Calculated properties

Compound	Symmetry	Theory	Theoretical Eg (direct) [eV]
KVMoO6	R3m	HSE	3.35